[r²SCAN] ordered Ge0.5Si2.5N4 [I-4], neutral Si vacancy defect (site 2 of 2), 28-atom cell: mean outward shift of the defect site's first shell of neighbours = 0.181 Å, largest shift of a host atom = 0.206 Å
[r²SCAN] NbWMo [P3m1], Ag substituting for Mo, 25% Ag: lattice constant a = 4.531 Å, lattice constant c = 2.787 Å, mean distance from the doped site to its 8 nearest neighbours = 2.815 Å, change in volume per atom = 0.922 %
[PBE+D3(BJ)] In6TeSSe4 [Cm], sheet, 2 layers (remark: doubtful): ionization energy = 5.18 eV
[PBEsol] Ni3Cu2 [I4/mmm], (110)-oriented surface, 7.0 Å film: surface energy = 2.36 J/m2
[r²SCAN] AgCoAl [I4mm]: density of states within about 0.2 eV of the Fermi level = 0.435 states/eV per atom, mean Fermi velocity = 4.753 10⁵ m/s
[optB88-vdW] ordered Sn0.5Ge0.5Se [Pmc21], neutral Ge vacancy defect, 32-atom cell, from the pure elements: formation energy = 1.80 eV
[HSE06@PBE] RbSrCl3 [P4/mbm]: calculated band gap = 6.23 eV
[LDA] orthorhombic NiGe [Pnma], (100)-oriented surface, 8.1 Å film: density of states within about 0.2 eV of the Fermi level = 0.564 states/eV per atom
[PBE+D3(BJ)] CdZn2Se3 [P3m1]: calculated band gap = 0.67 eV
[LDA] Al2O3 [Pbcn], (100)-oriented surface, 3.5 Å film: electron affinity = 3.46 eV; vs expt.: Al2O3 (phase not stated): electron affinity 1.35 eV
[rev-vdW-DF2] GeBiSbTe4 [R3m]: lattice constant a = 4.317 Å, lattice constant c = 82.90 Å, density = 6.804 g/cm³, mean distance to the nearest neighbour = 3.016 Å, mean spacing of the layers = 13.82 Å
[PBEsol+D3(BJ)] alpha-Ga2O3 [R-3c], (0001)-oriented surface, 9.1 Å film: ionization energy = 7.02 eV